DFT results

one Ca atom on suspended monolayer 1H-MoS$_2$ where the two S atoms of one column are both exchanged for O, at the first-order saddle point of the penetration path; r2SCAN+rVV10; closest Ca–S distance 2.95 Å; deformation energy of the sheet 7.08 eV